First-principles data

Task: estimate the WC result for GaAl4N5 (I4/m).
Answer: hole mass (harmonic mean over directions) 0.592 m_e

Q: What does MACE-MPA-0 (machine-learned potential) give for NaAgGa2S4 (I-42m)?
A: The shear modulus (Hill average) is 16.68 GPa, the Young's modulus (Hill average) is 45.14 GPa, the elastic constant C11 is 62.65 GPa, the elastic constant C12 is 46.64 GPa, the elastic constant C13 is 39.80 GPa and the elastic constant C33 is 85.33 GPa.

Task: estimate the PET-OMat-S (machine-learned potential) result for HfZr3Mo2Si4 (Cm, No. 8).
Answer: volume 17.1 Å³ per atom

Q: What does SevenNet-0 (machine-learned potential) give for Ga2Si2S7 (C2/m, No. 12)?
A: The bulk modulus is 37 GPa.

Q: What does HSE06+D3(BJ) give for C8H8BrNS2 (P21)?
A: The calculated smallest direct gap is 2.547 eV.

Q: What does LDA give for L21 MnPd2In (+3% biaxial strain in (001), no Poisson relaxation)?
A: The density of states within about 0.2 eV of the Fermi level is 0.511 states/eV per atom, the mean Fermi velocity is 6.484 10⁵ m/s, the spin polarisation near the Fermi level is -24.98 %, the largest spin moment on one atom is 3.709 μB, the magnetocrystalline anisotropy (positive for an easy axis) is 0.017 meV/atom and the magnetocrystalline anisotropy per volume (positive for an easy axis) is 0.170 MJ/m³.
In experiments on unstrained MnPd2In (cubic, Fm-3m), the ordered moment is 4.3 μB (for Mn, 4.2 K).

Task: estimate the PET-OMat-S (machine-learned potential) result for Y4FeZn3 (P4/mmm, No. 123).
Answer: lowest optical phonon at the zone centre (negative if imaginary) 37.67 cm⁻¹

Q: What does EAM (force field) give for Fe5Co2Ni (I4/mmm, No. 139) (biaxial ε∥ = -2%, (001) plane)?
A: The energy relative to the unstrained cell is 3.582 meV/atom and the mean in-plane stress, positive in tension is -2.414 GPa.